First-principles data

GaInYN3 in Imm2; PET-OMat-S (machine-learned potential); ΔEf: -0.5 eV/atom
InScZn3Se6 in R3; r²SCAN; ΔEf: -1.0 eV/atom
Ru7Ni in Fm-3m; revTPSS (remark: doubtful: it includes the strain energy of another functional's geometry); ΔEf: 0.2 eV/atom
AuCoBa2N2 in Pmmm; HSE; ΔEf: -0.4 eV/atom
AuLiBr2 in R-3m; HSE; ΔEf: -1.0 eV/atom
LaLiIn5 in P4/mmm; r²SCAN; ΔEf: -0.4 eV/atom
NiSrS3 in P63/mmc; GGA-PBEsol; ΔEf: -0.9 eV/atom
InNi2Nb2 in P4/mbm; MACE-MPA-0 (machine-learned potential); ΔEf: -0.2 eV/atom
Na2GaH5 in P4/mmm; N12; ΔEf: 0.1 eV/atom
TiTa3C2Si2 in P3m1; rMS-RPBEl; ΔEf: -0.6 eV/atom
AlCdCsP2 in C2/m; GGA-PBEsol; ΔEf: -0.4 eV/atom
RuZr6TeSe in P-6; DFT-LDA (remark: doubtful: it includes the strain energy of another functional's geometry); ΔEf: -0.7 eV/atom
TiRuPtZn in F-43m; DFT-LDA (remark: doubtful: it includes the strain energy of another functional's geometry); ΔEf: -0.7 eV/atom
Ta7Si in I4/mmm; r²SCAN; ΔEf: 0.0 eV/atom
PdCuMg4Ge2 in P-6m2; r²SCAN; ΔEf: -0.2 eV/atom
ordered PbCdS1.5Se0.5 in Pmm2; GGA-PBEsol; ΔEf: -0.4 eV/atom